First-principles data

Within r2SCAN+U, tetragonal Ni₂(AsO₄)F [No. 141] is found to have a density of 4.79 g/cm^3.